DFT results

According to HSE06+D3(BJ), Ti2Se3Te [P-6m2] (+1.2% uniaxial strain along [0001]) has a density of states N(E) averaged over approximately E_F ± 0.4 eV of 0.275 states/eV per atom.
At the LDA level, intermetallic Pd₄CoIr₇ [C2] shows a density of states N(E) averaged over approximately E_F ± 0.4 eV of 1.218 states/eV per atom, a near-E_F spin polarization of -1.11 % and a largest local magnetic moment (spin contribution) of 1.594 Bohr magnetons.
At the PBEsol level, Ca2Ni6Cu3Ag [Imm2] shows a density of states N(E) averaged over approximately E_F ± 0.4 eV of 0.995 states/eV per atom.
According to r²SCAN, Hf3ScGe4Sb4 [Amm2] has a density of states N(E) averaged over approximately E_F ± 0.4 eV of 0.396 states/eV per atom and a relative energy E_rel (reference: I4mm ordering) of 1.686 meV/atom.
At the PBEsol level, intermetallic TiW₃Co₈ [P3m1] (constrained to the TiNb₃Co₈ lattice) shows a density of states N(E) averaged over approximately E_F ± 0.4 eV of 1.537 states/eV per atom, a near-E_F spin polarization of -3.83 % and a largest local magnetic moment (spin contribution) of 0.455 Bohr magnetons.
At the HSE06 level, Lu₆O₃N₂ [C2/m] (under biaxial strain of +0.75% in the (100) plane) shows a density of states N(E) averaged over approximately E_F ± 0.4 eV of 0.289 states/eV per atom.
According to r²SCAN+D3(BJ), C₁₀H₈Cl₂AgI₂N₂ [P-1] (remark: doubtful: a missing or small moment may come from starting with too little spin, or none) has a density of states N(E) averaged over approximately E_F ± 0.4 eV of 0.110 states/eV per atom.
At the BEEF-vdW level, the lead cadmium tin telluride Pb₂CdSnTe₄ [Cccm] shows a density of states N(E) averaged over approximately E_F ± 0.4 eV of 0.115 states/eV per atom.
According to PBEsol+SOC, intermetallic Mn₃Pt₁₂Cu [P4/mmm] has a density of states N(E) averaged over approximately E_F ± 0.4 eV of 0.912 states/eV per atom, a largest local magnetic moment (spin contribution) of 3.716 Bohr magnetons and a largest orbital moment magnitude on any atom of 0.024 Bohr magnetons.
At the r²SCAN-L level, SrFeRhAs2 [C2] shows a density of states N(E) averaged over approximately E_F ± 0.4 eV of 0.500 states/eV per atom.
At the LDA level, InSbSe₄ [P-1] shows a density of states N(E) averaged over approximately E_F ± 0.4 eV of 0.407 states/eV per atom.
According to HSE06, WCr2PtC [P4/mmm] (+0.5% biaxial strain in the (001) plane) has a density of states N(E) averaged over approximately E_F ± 0.4 eV of 0.397 states/eV per atom, a largest local magnetic moment (spin contribution) of 2.393 Bohr magnetons, a strain-induced change in total energy of 1.042 meV/atom and an average of the two in-plane principal stresses (tension taken as positive) of 2.400 GPa.